crystal; space group; case; theory; principal ¹³C hyperfine value (smallest in size) [MHz]; principal ¹³C hyperfine value (middle in size) [MHz]; principal ¹³C hyperfine value (largest in size) [MHz]; core-polarization part of the isotropic ¹³C hyperfine coupling [MHz]
cubic carbon; Fd-3m; As_C–C_i complex, charge +2, spin 1/2, about Cs symmetry, nucleus: C with 3 C at 1.31 to 1.43 Å, part of the defect and with the most spin; DFT-HSE06; 48.0; 50.0; 256; -80.3